r²SCAN run on cubic RhSi (rhodium monosilicide) [No. 198], C_i (remark: not checked against measurements) finished: formation energy relative to that of C's most stable site (extreme Si-rich limit, where a native defect costs no energy) = 0.41 eV